Computed values

NaCl-type ZnS
functional: DFT (PBEsol)
relative energy vs. the sphalerite-type polymorph: 269.8 meV atom⁻¹